Crystal  Space group  Theory  Result
BiMnK  P4/nmm, No. 129  r2SCAN+rVV10  6p-projected electron count per Bi site in the occupied bands 4.5; DOS-weighted average of E − E_VBM over occupied Bi 6p states -1.86 eV
C16H6O10Ti2  I4122, No. 98  r2SCAN+rVV10  2p-projected electron count per O site in the occupied bands 4.7; DOS-weighted average of E − E_VBM over occupied O 2p states -3.23 eV
Ru2ThP2  Pnma, No. 62  DFT-r2SCAN  3p-projected electron count per P site in the occupied bands 3.3; DOS-weighted average of E − E_VBM over occupied P 3p states -5.00 eV
ZnCe2BaP4  Cmcm, No. 63  r2SCAN+rVV10  5p-projected electron count per Ba site in the occupied bands 6.0; DOS-weighted average of E − E_VBM over occupied Ba 5p states -12.61 eV; 5d-projected electron count per Ce site in the occupied bands 2.4; 4f-projected electron count per Ce site in the occupied bands 1.0; DOS-weighted average of E − E_VBM over occupied Ce 4f states -0.55 eV; 3d-projected electron count per Zn site in the occupied bands 9.9
Np4LaO12  P-1, No. 2  r2SCAN+U  5f-projected electron count per Np site in the occupied bands 3.6; DOS-weighted average of E − E_VBM over occupied Np 5f states -1.58 eV; 2p-projected electron count per O site in the occupied bands 4.5; DOS-weighted average of E − E_VBM over occupied O 2p states -2.84 eV
GeP2  Pa-3, No. 205  DFT-r2SCAN  4s-projected electron count per Ge site in the occupied bands 1.4; occupied Ge 4s band center relative to the Fermi level -9.21 eV; 4p-projected electron count per Ge site in the occupied bands 2.4; occupied Ge 4p band center relative to the Fermi level -5.49 eV; 3p-projected electron count per P site in the occupied bands 3.5; occupied P 3p band center relative to the Fermi level -4.05 eV
erbium gallium garnet (Ga5Er3O12)  -  DFT-r2SCAN  2p-projected electron count per O site in the occupied bands 5.0; DOS-weighted average of E − E_VBM over occupied O 2p states -1.81 eV
NiSr2As3  Fmmm, No. 69  DFT-r2SCAN  3d-projected electron count per Ni site in the occupied bands 9.0; occupied Ni 3d band center relative to the Fermi level -1.66 eV; 4s-projected electron count per As site in the occupied bands 1.7; occupied As 4s band center relative to the Fermi level -10.96 eV; 4p-projected electron count per As site in the occupied bands 4.0; occupied As 4p band center relative to the Fermi level -2.99 eV
C9H15CoNO7P2  Cc, No. 9  r2SCAN+rVV10  2p-projected electron count per N site in the occupied bands 3.3; DOS-weighted average of E − E_VBM over occupied N 2p states -5.43 eV; 1s-projected electron count per H site in the occupied bands 0.6; DOS-weighted average of E − E_VBM over occupied H 1s states -6.83 eV; 3d-projected electron count per Co site in the occupied bands 7.2; DOS-weighted average of E − E_VBM over occupied Co 3d states -1.77 eV
EuCaNCl  R3m, No. 160  DFT-r2SCAN  5d-projected electron count per Eu site in the occupied bands 1.2; DOS-weighted average of E − E_VBM over occupied Eu 5d states -3.20 eV; 4f-projected electron count per Eu site in the occupied bands 6.8; DOS-weighted average of E − E_VBM over occupied Eu 4f states -0.19 eV; 2p-projected electron count per N site in the occupied bands 4.4; DOS-weighted average of E − E_VBM over occupied N 2p states -2.69 eV
Y2Ni7P4  Pmn21  DFT-r2SCAN  4d-projected electron count per Y site in the occupied bands 2.3; occupied Y 4d band center relative to the Fermi level -3.36 eV; 3d-projected electron count per Ni site in the occupied bands 8.9; occupied Ni 3d band center relative to the Fermi level -2.38 eV; 3p-projected electron count per P site in the occupied bands 3.9; occupied P 3p band center relative to the Fermi level -5.16 eV
Sr2P2S6  P21/c, No. 14  DFT-r2SCAN  3p-projected electron count per P site in the occupied bands 2.9; 3p-projected electron count per S site in the occupied bands 4.8; DOS-weighted average of E − E_VBM over occupied S 3p states -1.91 eV
Pt4RhNb  C2/m, No. 12  DFT-r2SCAN  4d-projected electron count per Nb site in the occupied bands 4.0; occupied Nb 4d band center relative to the Fermi level -3.59 eV; 4d-projected electron count per Rh site in the occupied bands 8.2; occupied Rh 4d band center relative to the Fermi level -2.83 eV; 5d-projected electron count per Pt site in the occupied bands 8.9; occupied Pt 5d band center relative to the Fermi level -3.78 eV
K4UTa3O12  Im-3m  r2SCAN+U  5d-projected electron count per Ta site in the occupied bands 2.3; DOS-weighted average of E − E_VBM over occupied Ta 5d states -4.34 eV; 2p-projected electron count per O site in the occupied bands 4.9; DOS-weighted average of E − E_VBM over occupied O 2p states -3.04 eV
Y2In3Ge  Pmm2  DFT-r2SCAN  4s-projected electron count per Ge site in the occupied bands 1.3; occupied Ge 4s band center relative to the Fermi level -8.93 eV; 4p-projected electron count per Ge site in the occupied bands 2.9; occupied Ge 4p band center relative to the Fermi level -3.12 eV
Sn2GaCa8  C2/m, No. 12  DFT-r2SCAN  4s-projected electron count per Ga site in the occupied bands 1.7; occupied Ga 4s band center relative to the Fermi level -6.04 eV; 4p-projected electron count per Ga site in the occupied bands 3.7; occupied Ga 4p band center relative to the Fermi level -1.37 eV; 5s-projected electron count per Sn site in the occupied bands 1.7; occupied Sn 5s band center relative to the Fermi level -7.50 eV
Ra4AcIr3O12  C2/m  DFT-r2SCAN  2p-projected electron count per O site in the occupied bands 5.0; DOS-weighted average of E − E_VBM over occupied O 2p states -3.64 eV
C4H8N2O3  P21, No. 4  r2SCAN+rVV10  2p-projected electron count per C site in the occupied bands 2.4; DOS-weighted average of E − E_VBM over occupied C 2p states -5.32 eV; 1s-projected electron count per H site in the occupied bands 0.6; DOS-weighted average of E − E_VBM over occupied H 1s states -6.34 eV; 2p-projected electron count per O site in the occupied bands 4.7; DOS-weighted average of E − E_VBM over occupied O 2p states -2.61 eV
MnCoCuTe3  P21/m, No. 11  r2SCAN+rVV10  3d-projected electron count per Cu site in the occupied bands 9.7; occupied Cu 3d band center relative to the Fermi level -2.80 eV; 3d-projected electron count per Co site in the occupied bands 7.8; occupied Co 3d band center relative to the Fermi level -2.79 eV; 3d-projected electron count per Mn site in the occupied bands 5.5; occupied Mn 3d band center relative to the Fermi level -3.16 eV
InLa2O2  I4/mmm, No. 139  DFT-r2SCAN  5p-projected electron count per In site in the occupied bands 2.1; DOS-weighted average of E − E_VBM over occupied In 5p states -0.93 eV; 2p-projected electron count per O site in the occupied bands 4.7; DOS-weighted average of E − E_VBM over occupied O 2p states -4.57 eV
La2YSnN  P4/mmm  r2SCAN+rVV10  5s-projected electron count per Sn site in the occupied bands 1.3; occupied Sn 5s band center relative to the Fermi level -7.47 eV; 5p-projected electron count per Sn site in the occupied bands 2.9; occupied Sn 5p band center relative to the Fermi level -2.22 eV; 2p-projected electron count per N site in the occupied bands 3.9; occupied N 2p band center relative to the Fermi level -3.49 eV
GaMnSr2O5  Fmmm, No. 69  r2SCAN+U  3d-projected electron count per Mn site in the occupied bands 4.9; DOS-weighted average of E − E_VBM over occupied Mn 3d states -3.33 eV; 4s-projected electron count per Ga site in the occupied bands 0.5; DOS-weighted average of E − E_VBM over occupied Ga 4s states -4.97 eV; 4p-projected electron count per Ga site in the occupied bands 0.8; DOS-weighted average of E − E_VBM over occupied Ga 4p states -2.74 eV
C6H10O6  C2  r2SCAN+rVV10  2p-projected electron count per C site in the occupied bands 2.4; DOS-weighted average of E − E_VBM over occupied C 2p states -5.34 eV; 1s-projected electron count per H site in the occupied bands 0.7; DOS-weighted average of E − E_VBM over occupied H 1s states -5.61 eV; 2p-projected electron count per O site in the occupied bands 4.6; DOS-weighted average of E − E_VBM over occupied O 2p states -3.85 eV
Fe5Pt6Ge  Immm  DFT-r2SCAN  3d-projected electron count per Fe site in the occupied bands 6.5; occupied Fe 3d band center relative to the Fermi level -3.37 eV; 5d-projected electron count per Pt site in the occupied bands 9.0; occupied Pt 5d band center relative to the Fermi level -3.98 eV; 4s-projected electron count per Ge site in the occupied bands 1.5; occupied Ge 4s band center relative to the Fermi level -9.64 eV